Simulation summary

With rev-vdW-DF2, we obtain for AlGeSe (R-3m) a formation energy per atom of -0.5 eV per atom.
Calculations on GeTa₃C₃Sn (Amm2) with LDA yield a mean atomic volume of 16 Å³ per atom.
With r2SCAN+D3(BJ)-ATM, we obtain for MgBiAsO4 (Cm) a computed band gap of 2.8 eV.
Calculations on Zn₈S₇Se (P3m1) with GGA-PBEsol yield a lowest zone-centre optic mode frequency (negative when imaginary) of 31.08 cm-1, an average κ_L at room temperature of 19.01 W/mK, a κ_L perpendicular to c at room temperature of 20.84 W/mK, a c-axis lattice thermal conductivity at room temperature of 15.35 W/mK and a directionally averaged lattice thermal conductivity at room temperature without isotope scattering of 20.32 W/mK.